Calculated properties

pristine Ru(0001), O atom (bonded to C; one of 2 alike) of intact adsorbed dicobalt hexacarbonyl tert-butylacetylene, at a coverage of 0.63/nm² by r2SCAN ΔSCF on r2SCAN+rVV10 geometries (remark: not checked against measurements; partly dissociated, with a bond stretched by over 18%) -> initial-state part of the O 1s shift (relative to O bonded to C in gaseous CCTBA, after adding the adsorbate-free surface's work function) -0.05 eV